Calculated properties

According to LDA, Re2SSe3 in P3m1 has an energy of formation of -0.23 eV/atom.
At the PBEsol level, Ge5SiN8 in F-43m shows a volume of 9.7 Å³/atom.